W2MoSi6 (C2/m), under biaxial strain of -0.5% in the (010) plane by DFT-r2SCAN → lowest optical phonon at the zone centre (negative if imaginary) 133.0 cm⁻¹
CdSnSb2 (R3m) by SevenNet-l3i5 (machine-learned potential) → lowest optical phonon at the zone centre (negative if imaginary) 22.87 cm⁻¹
TaAs (P-6m2), +3% biaxial strain in the (0001) plane, other dimensions held by PET-MAD-S 1.6 (machine-learned potential) → lowest optical phonon at the zone centre (negative if imaginary) 222.8 cm⁻¹
NiFePBr, freestanding sheet by DFT (LDA) → lowest optical phonon at the zone centre (negative if imaginary) 88.13 cm⁻¹
NbPtS4 (P2/m) by PBE+D3(BJ) → lowest optical phonon at the zone centre (negative if imaginary) -151.9 cm⁻¹
NbMoN2 (P-6m2), under an applied pressure of 7.5 GPa by DFT-PBEsol → lowest optical phonon at the zone centre (negative if imaginary) 193.0 cm⁻¹
HgZn4S3Se2 (R3m) by DFT-PBE → lowest optical phonon at the zone centre (negative if imaginary) 19.90 cm⁻¹
NaBS2 (R3m) by PET-OMAD-S (machine-learned potential) → lowest optical phonon at the zone centre (negative if imaginary) 74.98 cm⁻¹
L21 Rh2CuSn, +3.6% biaxial strain in (001), no Poisson relaxation by DFT-r2SCAN → lowest optical phonon at the zone centre (negative if imaginary) 134.0 cm⁻¹
ordered Sn0.25Si0.75 (R3m) by DFT-PBEsol → lowest optical phonon at the zone centre (negative if imaginary) 72.36 cm⁻¹
Mg6Zn2BN (P4/mmm) by MACE-MPA-0 (machine-learned potential) → lowest optical phonon at the zone centre (negative if imaginary) 70.24 cm⁻¹
Li3NbS4 (P-43m), under biaxial strain of +0.75% in the (001) plane by DFT-PBEsol → lowest optical phonon at the zone centre (negative if imaginary) 86.55 cm⁻¹
wurtzite zinc monoxide, ε = +1% along [11-20], all other strain components zero by Tersoff (force field) → lowest optical phonon at the zone centre (negative if imaginary) 126.5 cm⁻¹
TiMo (Cmmm) by DFT-PBE → lowest optical phonon at the zone centre (negative if imaginary) 164.3 cm⁻¹
InGa2Sb3 (I-4m2), +2.4% biaxial strain in (100), no Poisson relaxation by PET-OMAD-S+D3(BJ) (machine-learned potential) → lowest optical phonon at the zone centre (negative if imaginary) 42.99 cm⁻¹
MoSeTe (P-6m2), under biaxial strain of -1% in the (0001) plane by rev-vdW-DF2 → lowest optical phonon at the zone centre (negative if imaginary) 26.79 cm⁻¹
ordered AlSb0.75P0.25 (P-43m), -3% biaxial strain in (001), no Poisson relaxation by PET-OMat-S+D3(BJ) (machine-learned potential) → lowest optical phonon at the zone centre (negative if imaginary) 45.82 cm⁻¹
ordered In0.5Ga0.5Se0.5Te0.5 (P-3m1), under biaxial strain of +2% in the (0001) plane by MACE-MPA-0+D3(BJ) (machine-learned potential) → lowest optical phonon at the zone centre (negative if imaginary) 16.18 cm⁻¹
Nb2TiVO8 (Cm) by MACE-MPA-0 (machine-learned potential) → lowest optical phonon at the zone centre (negative if imaginary) -123.7 cm⁻¹
ZrHf2O6 (C222) by MACE-MPA-0 (machine-learned potential) → lowest optical phonon at the zone centre (negative if imaginary) -35.09 cm⁻¹
Ge3Si (C2/m), -0.8% biaxial strain in the (100) plane by PET-OMAD-S (machine-learned potential) → lowest optical phonon at the zone centre (negative if imaginary) 79.01 cm⁻¹
IrCo2NiSi8 (C2/m) by MACE-MPA-0 (machine-learned potential) → lowest optical phonon at the zone centre (negative if imaginary) 80.44 cm⁻¹
ordered In0.25Ga0.75As0.75Sb0.25 (Amm2), [010], [100] shear strain component = +3% by SevenNet-0 (machine-learned potential) → lowest optical phonon at the zone centre (negative if imaginary) 49.41 cm⁻¹
Fe3RuPtNi (P4mm) by SevenNet-l3i5 (machine-learned potential) (remark: not the ground state) → lowest optical phonon at the zone centre (negative if imaginary) 92.45 cm⁻¹
FeNiCdZn (Pmm2) by MACE-MPA-0 (machine-learned potential) → lowest optical phonon at the zone centre (negative if imaginary) 81.00 cm⁻¹
GaBNP (R3m), lattice parameters set to AlBNP values by PBE+D3(BJ) → lowest optical phonon at the zone centre (negative if imaginary) 171.2 cm⁻¹
K2BrI (P4/mmm) by DFT-PBE → lowest optical phonon at the zone centre (negative if imaginary) 26.53 cm⁻¹, mean electronic relative permittivity 3.026
CsCl-type ruthenium monosilicide (Pm-3m), -3% strain applied along the [110] axis by DFT-PBE → lowest optical phonon at the zone centre (negative if imaginary) 167.8 cm⁻¹
ordered In0.5Al0.5Sb (Pmn21), under biaxial strain of -0.75% in the (100) plane by DFT-PBEsol → lowest optical phonon at the zone centre (negative if imaginary) 27.91 cm⁻¹
ordered Ga0.5Al0.5P0.5As0.5 (R3m), under biaxial strain of -1% in the (11-20) plane by DFT-PBEsol → lowest optical phonon at the zone centre (negative if imaginary) 76.13 cm⁻¹
Ag2HgSiTe4 (I-42m) by DFT-PBEsol → lowest optical phonon at the zone centre (negative if imaginary) 22.78 cm⁻¹
ordered Mg0.5Zn0.5Te0.25Se0.75 (Fmm2) by PET-OMat-S (machine-learned potential) → lowest optical phonon at the zone centre (negative if imaginary) 64.07 cm⁻¹